Simulation summary

According to r²SCAN+U shifted to the HSE06 gap, Fe<sub>2</sub>(O<sub>2</sub>)F<sub>5</sub> in Imma, No. 74 has an α<sub>direct</sub> at λ = 589 nm of 11 per μm.